Computed values

## BaRh2Sb2 (I4/mmm)
r2SCAN+rVV10 results
net moment: 0.00 μB per atom

## orthorhombic magnesium tantalum tungsten nitride (Mg₂Ta₂W₃N₈) (#63)
r2SCAN results
net moment: 0.00 μB per atom